Calculated properties

r2SCAN run on MoAs2 [C2/m], +2.4% biaxial strain in the (001) plane finished: electronic density of states near the Fermi level (within about 0.2 eV) = 0.407 states/eV per atom, E_strain = 16.05 meV atom⁻¹, average of the two in-plane principal stresses (tension taken as positive) = 6.018 GPa
SCAN run on HfLi2K2Se4 [C2/m] (remark: doubtful) finished: electron effective mass m* = 0.46 m₀
EAM (force field) run on AgNi7 [Fm-3m] finished: isotropic aggregate VP = 5.014 km/s, polycrystalline transverse sound velocity = 2.650 km/s, Debye temperature from elastic constants = 387.1 K
r2SCAN run on FeLaBaAsO6 [Cm] finished: largest atomic spin magnetic moment = 3.605 Bohr magnetons
rev-vdW-DF2 run on NbInS3 [P21/m] finished: reflectivity at 589 nm = 43.02 %, optical constant n at 589 nm = 3.921, extinction coefficient at 589 nm = 1.818, optical constant n at 193 nm = 1.271, extinction coefficient at 193 nm = 2.305
PBEsol run on W5Zr4Ta [P4/mmm], on the lattice of TaNb4W5 finished: elastic tensor component C33 = 335.5 GPa, elastic tensor component C44 = 62.38 GPa, Poisson's ratio νH in the Hill approximation = 0.388, isotropic aggregate VP = 4.749 km/s, polycrystalline transverse sound velocity = 2.030 km/s, Debye temperature from elastic constants = 268.5 K
PBEsol run on Cu3Pt2Co2 [C2/m], -0.75% biaxial strain in the (001) plane finished: net magnetic moment μ = 0.5 μ_B/atom
r2SCAN run on CoAu5 [C2/m] (remark: doubtful: the cell may not be fully relaxed) finished: average volume per atom = 17 Å^3/atom
PBEsol+SOC run on GaCrF6 [R-3] finished: net magnetic moment μ = 0.4 μ_B/atom
vdW-DF2 run on MnFe2CoNi [Fmm2], +2% uniaxial strain along [010], other dimensions held finished: net magnetic moment μ = 1.4 μ_B/atom
SevenNet-0 (machine-learned potential) run on ordered Cd0.875Mg0.125S0.75Se0.25 [P3m1] finished: average volume per atom = 27 Å^3/atom
PBEsol run on Al2ScLaO6 [P-3m1], +1.5% uniaxial strain along [11-20] finished: average volume per atom = 12 Å^3/atom
r2SCAN run on B2PAs [I-42d] finished: elastic tensor component C33 = 325.6 GPa, elastic tensor component C44 = 178.0 GPa, Poisson's ratio νH in the Hill approximation = 0.127, Vickers hardness predicted by an empirical model = 23.47 GPa, isotropic aggregate VP = 9.310 km/s, polycrystalline transverse sound velocity = 6.086 km/s
PBEsol run on SnMgP2O8 [C2/m], +0.5% biaxial strain in the (010) plane finished: electron effective mass m* = 0.55 m₀
r2SCAN+D3(BJ) run on Bi8Te3 [R-3m], -2% uniaxial strain along [0001] finished: lattice constant a = 4.503 angstrom, unit-cell parameter c = 65.27 angstrom, crystallographic density Dx = 8.929 g/cm^3, average nearest-neighbor distance = 3.084 angstrom, distance from tellurium to the closest atom in its first coordination shell = 3.084 angstrom, maximum first-shell bond length around tellurium = 3.254 angstrom
r2SCAN run on Ir4Cr4Mn [Imm2] (remark: not the ground state; doubtful) finished: electronic density of states near the Fermi level (within about 0.2 eV) = 0.915 states/eV per atom, spin polarisation of the electronic states near the Fermi level = 24.92 %, largest atomic spin magnetic moment = 3.693 Bohr magnetons
SevenNet-l3i5 (machine-learned potential) run on RuCo3Ir [R3m] finished: lowest zone-centre optic mode frequency (negative when imaginary) = 49.10 cm-1
GW (G0W0 from r2SCAN) run on In3Sc2BN6 [P3m1] finished: calculated band gap = 1.3 eV
PET-OMAD-S (machine-learned potential) run on Co2CuFeLa4Ge8 [Cm], -3% biaxial strain in the (001) plane finished: average volume per atom = 18 Å^3/atom
PBEsol run on Ni2FeTe4 [C2/m], +0.5% biaxial strain in the (100) plane finished: net magnetic moment μ = 0.1 μ_B/atom
EV93 run on SnAg2CaSe4 [I-42m] finished: electron effective mass m* = 0.23 m₀
Stillinger-Weber (force field) run on HgCd2Te3 [P3m1] finished: polycrystalline shear modulus in the Voigt-Reuss-Hill approximation = 17.98 GPa, E_Hill = 47.26 GPa, elastic tensor component C11 = 68.68 GPa, elastic tensor component C12 = 30.64 GPa, elastic tensor component C13 = 28.21 GPa, elastic tensor component C33 = 70.98 GPa
HSE06+D3 run on SnHfS4 [C2/m], +1.5% biaxial strain in the (100) plane finished: calculated smallest valence-to-conduction band gap at the same k-point = 1.516 eV, E_strain = 4.862 meV atom⁻¹, average of the two in-plane principal stresses (tension taken as positive) = 2.215 GPa
SOGGA run on La3AsS3 [P21/m] finished: B0 = 65 GPa